{"compound": "rock-salt MgO", "system": "P-for-O substitution, charge +1, spin 1, about D3d symmetry, nucleus: Mg with 5 O at 1.93 to 2.15 Å and 1 P at 2.35 Å, 2.35 Å from the atom with the most spin, mean of 6 alike", "method": "HSE06", "remark": "the isotropic part lacks core polarization", "isotropic ²⁵Mg hyperfine coupling a [MHz]": -1.67, "axial ²⁵Mg hyperfine coupling b (A∥ = a + 2b) [MHz]": -0.77}
{"compound": "α-quartz SiO2", "space_group": "P3221", "system": "B on Si's site next to Mg on Si's site, charge 0, spin 1/2, about C1 symmetry, nucleus: Mg with 4 O at 1.82 to 2.25 Å, part of the defect, 2.12 Å from the atom with the most spin", "method": "r²SCAN on HSE06 geometries", "remark": "the isotropic part lacks core polarization", "isotropic ²⁵Mg hyperfine coupling a [MHz]": 1.97, "axial ²⁵Mg hyperfine coupling b (A∥ = a + 2b) [MHz]": -0.22}